Calculations on ordered GeS0.25Te0.25Se0.5 (Pm) (-1% biaxial strain in the (001) plane) with PBE (remark: doubtful) yield an electron effective mass m* of 0.26 m₀.
Calculations on bcc cesium (-2.4% uniaxial strain along [001], other dimensions held) with PET-OMAD-S (machine-learned potential) yield an energy difference ΔE with respect to the unstrained lattice of 1.160 meV atom⁻¹ and a uniaxial stress (+ tensile, − compressive) of 0.049 GPa.
Calculations on CaHfCo5Ni5 (Cmm2) (-3.6% uniaxial strain along [010]) with LDA yield a magnetic moment of 0.6 Bohr magnetons per atom.
Calculations on Sn2SSe (R-3m) with PBEsol yield a ΔE_f of -0.5 eV per atom.
Calculations on ScIn3B3 (R3m) with PBEsol yield a volume of 20 Å³/atom.
With SCAN, we obtain for SnSb2Se2Te2 (R-3m) (+0.8% biaxial strain in the (0001) plane) an average DOS within approximately ±0.2 eV of the Fermi level of 0.303 states/eV per atom.
With PBEsol, we obtain for Li2SnN2 (P-3m1) (+0.5% uniaxial strain along [0001]) an energy difference ΔE with respect to the unstrained lattice of 0.097 meV atom⁻¹.
With PET-OMat-S (machine-learned potential), we obtain for fluorite hafnium oxide a bulk modulus B of 247 GPa. As measured, HfO2 (PbCl2 type, Pnma) has a bulk modulus of 340 GPa.